Simulation summary

| Crystal | System | Functional | Remark | Result |
|---|---|---|---|---|
| amorphous In-Zn oxide (In:Zn = 1:2) | O atom (bonded to 2 In and 2 Zn at 1.95 to 2.48 Å), defect-free, quenched sample 6 | r2SCAN meta-GGA | such values missed their lab check; a learned potential made the glass | quadrupole coupling C_Q of ¹⁷O 2.07 MHz; field-gradient asymmetry η 0.52 |
| amorphous GaZnO_x (Ga/Zn = 5/1) | O atom (bonded to 2 Ga and 1 Zn; 3.48 Å from the defect) at interstitial H (charge -1; as a hydroxyl; nearest metals Ga at 2.5 Å, Ga at 2.8 Å, Ga at 2.8 Å, Ga at 2.8 Å and Zn at 3.2 Å) | r2SCAN meta-GGA | such values missed their lab check; a learned potential made the glass; metals trap two of the electrons | quadrupole coupling C_Q of ¹⁷O 5.02 MHz; field-gradient asymmetry η 0.51 |
| amorphous multicomponent oxide with In, Ga and Zn cations in a mole ratio of 1:3:6 | O atom (bonded to 2 Ga and 2 Zn; 3.68 Å from the defect) at interstitial H (charge +1; as a hydroxyl; nearest metals Zn at 2.3 Å, Zn at 2.4 Å, Ga at 2.5 Å, Zn at 2.6 Å and Ga at 2.7 Å) | LAK on r2SCAN geometries | such values missed their lab check; a learned potential made the glass | quadrupole coupling C_Q of ¹⁷O -3.55 MHz |
| amorphous InGaO_x (In/Ga = 1/1) | O atom (bonded to 3 Ga; 3.20 Å from the defect) at interstitial H (charge +1; as a hydroxyl; nearest metals Ga at 2.4 Å, Ga at 2.7 Å, In at 2.8 Å, In at 2.8 Å and In at 2.8 Å) | LAK on r2SCAN geometries | such values missed their lab check; a learned potential made the glass | quadrupole coupling C_Q of ¹⁷O 4.72 MHz |
| amorphous In-Zn oxide (In:Zn = 1:3) | O atom (bonded to 2 In and 2 Zn at 1.95 to 2.27 Å), defect-free, quenched sample 6 | HSE06 on r2SCAN geometries | such values missed their lab check; a learned potential made the glass | quadrupole coupling C_Q of ¹⁷O 2.72 MHz |
| amorphous multicomponent oxide with In, Ga and Zn cations in a mole ratio of 1:1:4 | O atom (bonded to 1 In and 3 Zn at 1.93 to 2.12 Å), quenched, defect-free, sample ID 5 | r2SCAN meta-GGA | such values missed their lab check; a learned potential made the glass | quadrupole coupling C_Q of ¹⁷O 3.45 MHz; field-gradient asymmetry η 0.31 |
| In$_{2}$O$_{3}$ (amorphous) | O atom (bonded to 4 In at 2.15 to 2.42 Å), quenched, defect-free, sample ID 6 | r2SCAN meta-GGA | such values missed their lab check; a learned potential made the glass | quadrupole coupling C_Q of ¹⁷O 4.22 MHz; field-gradient asymmetry η 0.09 |
| amorphous GaZnO_x (Ga/Zn = 1/1) | O atom (bonded to 3 Ga; 3.62 Å from the defect) at an O vacancy (charge +2; the missing O was bonded to 3 Ga; nearest metals Ga at 1.8 Å, Ga at 1.8 Å, Ga at 2.3 Å, Zn at 3.3 Å and Zn at 3.4 Å) | r2SCAN meta-GGA | such values missed their lab check; a learned potential made the glass; includes a lasting rearrangement of the glass | quadrupole coupling C_Q of ¹⁷O 5.86 MHz; field-gradient asymmetry η 0.32 |
| amorphous multicomponent oxide with In, Ga and Zn cations in a mole ratio of 1:2:1 | O atom (bonded to 2 In and 1 Ga at 1.85 to 2.18 Å), quenched, defect-free, sample ID 5 | HSE06 on r2SCAN geometries | such values missed their lab check; a learned potential made the glass | quadrupole coupling C_Q of ¹⁷O 2.84 MHz |
| amorphous multicomponent oxide with In, Ga and Zn cations in a mole ratio of 4:1:1 | O atom (bonded to 2 In and 1 Zn; 3.27 Å from the defect) at an O vacancy (charge +2; the missing O was bonded to 3 In; nearest metals In at 2.3 Å, In at 2.5 Å, In at 2.8 Å, In at 3.0 Å and In at 3.1 Å) | r2SCAN meta-GGA | such values missed their lab check; a learned potential made the glass | quadrupole coupling C_Q of ¹⁷O 4.29 MHz; field-gradient asymmetry η 0.47 |
| amorphous In-Ga-Zn oxide (In:Ga:Zn = 10:1:1) | O atom (bonded to 3 In at 2.10 to 2.18 Å), defect-free, quenched sample 6 | HSE06 on r2SCAN geometries | such values missed their lab check; a learned potential made the glass | quadrupole coupling C_Q of ¹⁷O 2.48 MHz |
| amorphous InZnO_x (In/Zn = 2/1) | O atom (bonded to 3 In and 1 Zn; 3.78 Å from the defect) at interstitial H (charge -1; as H on metal; nearest metals In at 1.8 Å, In at 1.8 Å, In at 3.2 Å, In at 3.5 Å and In at 3.6 Å) | HSE06 on r2SCAN geometries | such values missed their lab check; a learned potential made the glass; usually not the lowest form at this charge; includes a lasting rearrangement of the glass; the sign means little, as η is near 1 | quadrupole coupling C_Q of ¹⁷O 2.24 MHz |